Computed values

We ran DFT-PBE on TaN in P63/mmc (using the HfN cell parameters) and found that its D(E) averaged from about 0.2 eV below to about 0.2 eV above EF is 0.275 states/eV per atom.

When CoNiIn in P3m1 (+3% biaxial strain in the (0001) plane, other dimensions held) is calculated with DFT (LDA), the D(E) averaged from about 0.2 eV below to about 0.2 eV above EF is 1.222 states/eV per atom, the spin polarization near the Fermi level is -53.96 % and the maximum site-projected spin moment is 1.121 μ_B.

We ran WC on Zn2CdCuO4 in Amm2 and found that its D(E) averaged from about 0.2 eV below to about 0.2 eV above EF is 0.541 states/eV per atom and its maximum site-projected spin moment is 0.000 μ_B.

When Al2Ni in P-3m1 is calculated with LDA (VWN), the D(E) averaged from about 0.2 eV below to about 0.2 eV above EF is 0.384 states/eV per atom and the average vF is 6.362 10⁵ m/s.

When Ni2HfSi2 in I4/mmm (biaxial ε∥ = +2%, (001) plane) is calculated with LDA (VWN), the D(E) averaged from about 0.2 eV below to about 0.2 eV above EF is 0.480 states/eV per atom.

When Al2PdLi in Fm-3m is calculated with DFT (LDA), the D(E) averaged from about 0.2 eV below to about 0.2 eV above EF is 0.224 states/eV per atom and the average vF is 10.73 10⁵ m/s.

When Al4Cu in Ccce is calculated with DFT (LDA), the D(E) averaged from about 0.2 eV below to about 0.2 eV above EF is 0.337 states/eV per atom.

When Al3Ru2Ti3 in Pmm2 ([100] axis strained uniaxially by -1.6%) is calculated with DFT-PBE, the D(E) averaged from about 0.2 eV below to about 0.2 eV above EF is 0.797 states/eV per atom, the spin polarization near the Fermi level is -0.31 %, the maximum site-projected spin moment is 0.116 μ_B, the E_strain is 1.473 meV atom⁻¹ and the uniaxial normal stress (compression negative) is -1.732 GPa.

When RuZrSr2O6 in I4/m is calculated with optB86b-vdW, the D(E) averaged from about 0.2 eV below to about 0.2 eV above EF is 0.268 states/eV per atom, the spin polarization near the Fermi level is -92.12 % and the maximum site-projected spin moment is 1.385 μ_B.

When WC-type WN is calculated with DFT-PBE, the D(E) averaged from about 0.2 eV below to about 0.2 eV above EF is 0.522 states/eV per atom, the average vF is 6.949 10⁵ m/s, the isotropic shear modulus μ (Hill approximation) is 167.7 GPa, the aggregate Young's modulus Y (VRH) is 438.1 GPa, the elastic tensor component C11 is 647.0 GPa and the elastic tensor component C12 is 192.2 GPa. In the lab, WN (phase not stated) shows a Young's modulus of 390 GPa (single crystal).

We ran r²SCAN+rVV10 on AgRuNb2 in P4/mmm (using the Nb2RuCu cell parameters) and found that its D(E) averaged from about 0.2 eV below to about 0.2 eV above EF is 0.758 states/eV per atom and its average vF is 3.142 10⁵ m/s.

We ran DFT-PBEsol on ZnSn3 in P63/mmc and found that its D(E) averaged from about 0.2 eV below to about 0.2 eV above EF is 0.479 states/eV per atom.

We ran DFT-PBE on TiWCr2C2 in P4mm and found that its D(E) averaged from about 0.2 eV below to about 0.2 eV above EF is 0.603 states/eV per atom.

When InAuO in P4/mmm is calculated with DFT-r2SCAN, the D(E) averaged from about 0.2 eV below to about 0.2 eV above EF is 0.319 states/eV per atom and the average vF is 6.413 10⁵ m/s.

When omega-Ti is calculated with DFT-r2SCAN, the D(E) averaged from about 0.2 eV below to about 0.2 eV above EF is 0.800 states/eV per atom, the average vF is 2.236 10⁵ m/s and the energy relative to hcp is -15.98 meV atom⁻¹.

When fluorite-type TbH2 (biaxial ε∥ = -2.25%, (111) plane) is calculated with LDA (VWN) (remark: not the ground state; doubtful: the cells may differ in a second way, such as a distortion that only some of them made, so their differences needn't come from the stated change), the D(E) averaged from about 0.2 eV below to about 0.2 eV above EF is 3.720 states/eV per atom.

When TiIn3O6 in R3 is calculated with DFT-PBEsol, the D(E) averaged from about 0.2 eV below to about 0.2 eV above EF is 0.318 states/eV per atom, the spin polarization near the Fermi level is 46.81 % and the maximum site-projected spin moment is 0.272 μ_B.

When In3Au2 in C2/m is calculated with r²SCAN+rVV10, the D(E) averaged from about 0.2 eV below to about 0.2 eV above EF is 0.376 states/eV per atom.

We ran DFT-PBE on BC8 Sn and found that its D(E) averaged from about 0.2 eV below to about 0.2 eV above EF is 0.292 states/eV per atom.

When rock-salt CoO in Fm-3m is calculated with DFT-PBEsol (remark: not the ground state; doubtful), the D(E) averaged from about 0.2 eV below to about 0.2 eV above EF is 1.806 states/eV per atom, the elastic tensor component C11 is 231.7 GPa and the elastic tensor component C12 is 166.5 GPa. Experiment gives it a C11 of 261.23 GPa (single crystal, 298 K) and a C12 of 144 GPa.

When GeSi3C3Sn in R3m is calculated with optB88-vdW, the D(E) averaged from about 0.2 eV below to about 0.2 eV above EF is 0.130 states/eV per atom.

We ran rev-vdW-DF2 on PtTe in R-3m (biaxially strained by -3.6% in the (10-10) plane, cell otherwise fixed) and found that its D(E) averaged from about 0.2 eV below to about 0.2 eV above EF is 0.481 states/eV per atom, its average vF is 8.494 10⁵ m/s, its E_strain is 32.53 meV atom⁻¹ and its mean in-plane normal stress in the tension-positive convention is -6.984 GPa.

When NbHfLaKO6 in F-43m is calculated with DFT (LDA), the D(E) averaged from about 0.2 eV below to about 0.2 eV above EF is 0.259 states/eV per atom.

When Cu2AgPt in P4/mmm is calculated with DFT-PBEsol, the D(E) averaged from about 0.2 eV below to about 0.2 eV above EF is 0.287 states/eV per atom.

When ordered Ta0.6Nb0.4N in Amm2 is calculated with DFT-PBEsol, the D(E) averaged from about 0.2 eV below to about 0.2 eV above EF is 0.067 states/eV per atom.

When MoW2Nb in P2/m (biaxial ε∥ = +2%, (001) plane) is calculated with DFT-r2SCAN, the D(E) averaged from about 0.2 eV below to about 0.2 eV above EF is 0.391 states/eV per atom, the average vF is 7.766 10⁵ m/s, the E_strain is 16.27 meV atom⁻¹ and the mean in-plane normal stress in the tension-positive convention is 8.194 GPa.

When IrTiSr2O6 in I4/m is calculated with DFT-PBE, the D(E) averaged from about 0.2 eV below to about 0.2 eV above EF is 0.463 states/eV per atom.

When IrRu4W in Amm2 (-3.6% strain along [100], no Poisson relaxation) is calculated with DFT-PBE, the D(E) averaged from about 0.2 eV below to about 0.2 eV above EF is 0.784 states/eV per atom.

We ran DFT-PBE on Cu4S2TeSe in P-6m2 and found that its D(E) averaged from about 0.2 eV below to about 0.2 eV above EF is 0.689 states/eV per atom.

We ran DFT-PBEsol on HfFe2PbO6 in P4/mmm (at p = 6 GPa) and found that its D(E) averaged from about 0.2 eV below to about 0.2 eV above EF is 0.535 states/eV per atom and its spin polarization near the Fermi level is -58.79 %.

We ran DFT (LDA) on CoPtGeSi in P21/m and found that its D(E) averaged from about 0.2 eV below to about 0.2 eV above EF is 0.236 states/eV per atom.

When simple cubic As is calculated with DFT-r2SCAN (remark: doubtful), the D(E) averaged from about 0.2 eV below to about 0.2 eV above EF is 0.381 states/eV per atom.